First-principles data

HISS predicts that an O vacancy near the interface of SiO2 on Si0.5Ge0.5(001) strained to Si (a-SiO2 side, 5.6 Å from interface 2, site with 2 Si nearest neighbors) (remark: one site in one model; shallow levels aren't counted) has a stable charge across the gap of Si0.5Ge0.5 of 0.00 e.